Calculated properties

amorphous SiO2 with a surface OH concentration of 4.1 × 10¹⁴ cm⁻², etch step (*O)SiF3 + Cl2(g) → *OCl + SiClF3(g) (Cl2 breaking the last Si-O back bond; once the site has reacted with 1 HF), initial coordination shell of the reacting Si: 3 F at 1.56, 1.57 and 1.58 Å plus 1 O at 1.59 Å, scissile bond 1.59 Å, supercell area 1.45 nm² by HSE06-D3(BJ)//r²SCAN+rVV10 with a CCSD(T) cluster correction (remark: not checked against measurements; one patch of a glass that a learned potential made; one site of one small amorphous model; the surface is metastable, as it has a lower form) -> adsorption energy before reaction (negative if bound) -0.33 eV, reaction energy (from the separated reactants to the separated products) 1.60 eV, reaction energy (from the separated reactants to the adsorbed products, before desorption) 1.20 eV, desorption energy of the gaseous product 0.40 eV